Computed values

r2SCAN meta-GGA run on GaMgAg2F7 weberite finished: energy of formation = -2.56 eV/atom